{"compound": "α-cristobalite SiO2(101) surface with a single-silanol density of 4.9 nm⁻²", "system": "reaction O-H* + Co(acac)2 → O-Co(acac)* + Hacac (first ligand exchange), cell cross-section 1.63 nm² parallel to the surface", "method": "r2SCAN+rVV10", "remark": "not checked against measurements", "energy required to desorb the gaseous product [eV]": 1.17}